DFT results

W substituting for Ru at the coincidence interface of RuAl(110) with Si-terminated 3C-SiC(111), energetically preferred site, 1.64 nm² of interface per solute atom, 13:20 surface cells matched at 16.1°, mismatch strain of 0.8% and -1.3% taken up by SiC by DFT (r2SCAN) (remark: an idealized interface, with no sites tried inside the SiC; the host has moments that may be an artifact) -> shortest W–C interatomic distance involving the solute 2.40 angstrom, shortest W–Si interatomic distance involving the solute 2.60 angstrom, shortest W–Al interatomic distance involving the solute 2.64 angstrom, shortest W–Ru interatomic distance involving the solute 2.66 angstrom, Bader charge of solute W -0.47 e, Hirshfeld magnetic moment of the W solute 0.01 μB